Computed values

oxidative attack of aqueous ClO⁻ on the Si–H bond of Si(OH)3-H, multistep oxidation in 1 M etchant with 3 extra explicit solvent waters
functional: ωB97M-V/SMD//B3LYP-D4
remark: this method missed its lab check
electronic energy of the reactant complex relative to the separated reactants: -58.8 kJ/mol
electronic energy of the first transition state relative to the separated reactants (Si-O forms): -42.0 kJ/mol
electronic energy of the intermediate relative to the separated reactants (adduct): -48.2 kJ/mol
electronic energy of the second transition state relative to the separated reactants (H-O forms, Si-H breaks and O-Cl breaks): -0.6 kJ/mol
electronic energy of the product complex relative to the separated reactants: -503.9 kJ/mol

aqueous cleavage of the Si-C bond of SiH-CH2 at a corner of the cage Si4(CH2)6, whose other corners bear H (a cluster model of SiC) by water, in neat water with 3 additional explicit waters, associative route
functional: ωB97M-V/SMD//B3LYP-D4
remark: this method missed its lab check
electronic energy of the reactant complex relative to the separated reactants: -22.4 kJ/mol
electronic energy of the first transition state relative to the separated reactants (Si-O forms and 2 H transfers): 139.1 kJ/mol
electronic energy of the intermediate relative to the separated reactants (adduct): 138.4 kJ/mol
electronic energy of the second transition state relative to the separated reactants (Si-C breaks and H transfer): 180.5 kJ/mol
electronic energy of the product complex relative to the separated reactants: -91.4 kJ/mol

aqueous cleavage of the Si-As bond of SiH2(OH)-AsH2 (a cluster model of arsenic-doped silicon) by water (helped by H3PO4), extra explicit H2O: 3, etchant: 1 mol/L, pathway: direct, no adduct
functional: ωB97M-V/SMD//B3LYP-D4
remark: this method missed its lab check
electronic energy of the reactant complex relative to the separated reactants: -34.2 kJ/mol
electronic energy of the first transition state relative to the separated reactants (H transfer): 33.4 kJ/mol
electronic energy of the intermediate relative to the separated reactants (with the bond whole): 16.6 kJ/mol
electronic energy of the second transition state relative to the separated reactants (Si-O forms, Si-As breaks and H transfer): 22.5 kJ/mol
electronic energy of the product complex relative to the separated reactants: -96.6 kJ/mol

BN cluster model B(NH2)2–NHB(NH2)2 undergoing B–N bond cleavage by HF2⁻ (aq), 1 M etchant, 3 more waters treated explicitly, associative channel
functional: ωB97M-V/SMD//B3LYP-D4
remark: this method missed its lab check
electronic energy of the reactant complex relative to the separated reactants: -45.5 kJ/mol
electronic energy of the first transition state relative to the separated reactants (B-F forms): -16.1 kJ/mol
electronic energy of the first intermediate relative to the separated reactants (adduct): -73.5 kJ/mol
electronic energy of the second transition state relative to the separated reactants (H transfer): -14.2 kJ/mol
electronic energy of the second intermediate relative to the separated reactants (adduct): -24.6 kJ/mol
electronic energy of the third transition state relative to the separated reactants (H transfer): -23.3 kJ/mol

the aqueous cleavage of the In-N bond of In(NH2)2(NH3)-NHIn(NH2)2(NH3) (a cluster model of InN) by F⁻, 3 further explicit waters, etchant at 1 mol/L, a path on which the metal first binds the new group
functional: ωB97M-V/SMD//B3LYP-D4
remark: this method missed its lab check; includes the metal's uptake of water; the metal may hold too few waters; forms with a further bridge, which can be much lower, were left out
electronic energy of the reactant complex relative to the separated reactants: -200.8 kJ/mol
electronic energy of the first transition state relative to the separated reactants (In-F forms): -155.2 kJ/mol
electronic energy of the intermediate relative to the separated reactants (with the bond whole and a new group other than water on the metal): -170.5 kJ/mol
electronic energy of the second transition state relative to the separated reactants (In-N breaks): -146.4 kJ/mol
electronic energy of the product complex relative to the separated reactants: -160.1 kJ/mol

Ge–Si bond cleavage in Ge(SiH3)3-SiH3 (SiGe cluster model) by OH⁻ and N(CH3)4⁺ in aqueous solution, 3 additional explicit water molecules, 1 M preassociated etchant, direct pathway without adduct formation
functional: ωB97M-V/SMD//B3LYP-D4
remark: this method missed its lab check
electronic energy of the reactant complex relative to the separated reactants: -28.4 kJ/mol
electronic energy of the first transition state relative to the separated reactants (Ge-O forms and Ge-Si breaks): 55.7 kJ/mol
electronic energy of the intermediate relative to the separated reactants (with the bond broken and a new group on the center): 54.7 kJ/mol
electronic energy of the second transition state relative to the separated reactants (H transfer): 75.0 kJ/mol
electronic energy of the product complex relative to the separated reactants: -11.5 kJ/mol

aqueous cleavage of the Sn-O bond of Sn(CH3)2(OH)-OSn(OH)2CH3 (a cluster model of a tin-oxo resist) by H2O2 (keeping its O-O bond), plus 3 explicit H2O, etchant conc. 1 M, route beginning with attachment of the incoming group to the metal
functional: ωB97M-V/SMD//B3LYP-D4
remark: this method missed its lab check; includes the metal's uptake of water; the metal may hold too few waters; forms with a further bridge, which can be much lower, were left out
electronic energy of the reactant complex relative to the separated reactants: -75.5 kJ/mol
electronic energy of the first transition state relative to the separated reactants (Sn-O forms and H transfer): -45.2 kJ/mol
electronic energy of the intermediate relative to the separated reactants (with the bond whole and a new group other than water on the metal): -80.5 kJ/mol
electronic energy of the product complex relative to the separated reactants: -60.6 kJ/mol

acid hydrolysis of the Si-O bond in the Si(CH2CH2CF3)(CH3)2-OSiH3 cluster model of a silylated oxide or low-k film by H3O⁺ in aqueous solution, 1 M etchant, 3 more waters treated explicitly, associative channel
functional: ωB97M-V/SMD//B3LYP-D4
remark: this method missed its lab check; probably too high, as the hydronium must stay beside the bond
electronic energy of the reactant complex relative to the separated reactants: -32.4 kJ/mol
electronic energy of the first transition state relative to the separated reactants (Si-O forms and H transfer): 31.1 kJ/mol
electronic energy of the intermediate relative to the separated reactants (adduct): 26.1 kJ/mol
electronic energy of the second transition state relative to the separated reactants (Si-O breaks): 27.7 kJ/mol
electronic energy of the product complex relative to the separated reactants: -16.5 kJ/mol

aqueous oxidation of the Si-As bond of SiH2(OH)-AsH2 (a cluster model of arsenic-doped silicon) by peracetic acid with HF, 3 extra waters included explicitly, relative to the preassociated etchant at 1 M, multistep oxidation path
functional: ωB97M-V/SMD//B3LYP-D4
remark: this method missed its lab check
electronic energy of the reactant complex relative to the separated reactants: -35.9 kJ/mol
electronic energy of the first transition state relative to the separated reactants (Si-O forms and H transfer): 13.0 kJ/mol
electronic energy of the intermediate relative to the separated reactants (adduct): 7.4 kJ/mol
electronic energy of the second transition state relative to the separated reactants (As-O forms, Si-As breaks, O-O breaks and 2 H transfers): 30.0 kJ/mol
electronic energy of the product complex relative to the separated reactants: -446.3 kJ/mol

Si nitride Si-N bond cleavage by H2F3⁻ (Si(NH2)(OH)2-NH2 cluster, aqueous phase), 1 M etchant, 3 more waters treated explicitly, associative channel
functional: ωB97M-V/SMD//B3LYP-D4
remark: this method missed its lab check
electronic energy of the reactant complex relative to the separated reactants: -79.3 kJ/mol
electronic energy of the first transition state relative to the separated reactants (Si-F forms and H transfer): -54.1 kJ/mol
electronic energy of the first intermediate relative to the separated reactants (adduct): -122.2 kJ/mol
electronic energy of the second intermediate relative to the separated reactants (adduct): -129.2 kJ/mol
electronic energy of the second transition state relative to the separated reactants (Si-N breaks and H transfer): -94.5 kJ/mol
electronic energy of the product complex relative to the separated reactants: -147.1 kJ/mol

the aqueous cleavage of the Si-C bond of SiH-CH2 at a corner of the cage Si4(CH2)6, whose other corners bear H (a cluster model of SiC) by acid hydrolysis with H3O⁺, 3 further explicit waters, etchant at 1 mol/L, dissociative path
functional: ωB97M-V/SMD//B3LYP-D4
remark: this method missed its lab check; probably too high, as the hydronium must stay beside the bond
electronic energy of the reactant complex relative to the separated reactants: -24.7 kJ/mol
electronic energy of the first transition state relative to the separated reactants (3 H transfers): 112.3 kJ/mol
electronic energy of the first intermediate relative to the separated reactants (with the bond whole): 105.3 kJ/mol
electronic energy of the second transition state relative to the separated reactants (Si-C breaks): 106.1 kJ/mol
electronic energy of the second intermediate relative to the separated reactants (with the bond broken and nothing in its place): 113.9 kJ/mol
electronic energy of the product complex relative to the separated reactants: -89.8 kJ/mol

Si–N bond rupture upon HF attack on the silicon nitride model compound Si(NH2)3-NH2 in aqueous media, 1 M etchant, 6 more waters treated explicitly, associative channel
functional: ωB97M-V/SMD//B3LYP-D4
remark: this method missed its lab check
electronic energy of the reactant complex relative to the separated reactants: -85.5 kJ/mol
electronic energy of the first transition state relative to the separated reactants (Si-F forms): -65.4 kJ/mol
electronic energy of the intermediate relative to the separated reactants (adduct): -129.7 kJ/mol
electronic energy of the second transition state relative to the separated reactants (Si-N breaks): -91.6 kJ/mol
electronic energy of the product complex relative to the separated reactants: -167.1 kJ/mol

aqueous In(OH)F(H2O)-NHIn(OH)2(H2O) + H3PO4 reaction (In–N cleavage, InN cluster model), plus 3 explicit H2O, etchant conc. 1 M, route beginning with attachment of the incoming group to the metal
functional: ωB97M-V/SMD//B3LYP-D4
remark: this method missed its lab check; includes the metal's uptake of water; the metal may hold too few waters; forms with a further bridge, which can be much lower, were left out
electronic energy of the reactant complex relative to the separated reactants: -167.8 kJ/mol
electronic energy of the first transition state relative to the separated reactants (In-O forms): -158.4 kJ/mol
electronic energy of the intermediate relative to the separated reactants (with the bond whole and a new group other than water on the metal): -189.7 kJ/mol
electronic energy of the second transition state relative to the separated reactants (In-N breaks and H transfer): -124.3 kJ/mol
electronic energy of the product complex relative to the separated reactants: -199.6 kJ/mol

the aqueous cleavage of the Ge-O bond of Ge(GeH3)(OH)2-OGeH3 (a cluster model of germanium's native oxide) by OH⁻, 3 further explicit waters, etchant at 1 mol/L, associative path
functional: ωB97M-V/SMD//B3LYP-D4
remark: this method missed its lab check
electronic energy of the reactant complex relative to the separated reactants: -70.5 kJ/mol
electronic energy of the first transition state relative to the separated reactants (Ge-O forms): -46.5 kJ/mol
electronic energy of the intermediate relative to the separated reactants (adduct): -70.6 kJ/mol
electronic energy of the second transition state relative to the separated reactants (Ge-O breaks): -52.1 kJ/mol
electronic energy of the product complex relative to the separated reactants: -60.3 kJ/mol

the aqueous oxidation of the Si-Si bond of SiH2F-SiH3 (a cluster model of silicon) by H2O2 with HF, 3 further explicit waters, etchant at 1 mol/L, its parts already together, one-step oxidation
functional: ωB97M-V/SMD//B3LYP-D4
remark: this method missed its lab check
electronic energy of the reactant complex relative to the separated reactants: -24.9 kJ/mol
electronic energy of the transition state relative to the separated reactants (3 Si-O bonds form, Si-Si breaks, O-O breaks and 4 H transfers): 26.5 kJ/mol
electronic energy of the product complex relative to the separated reactants: -589.1 kJ/mol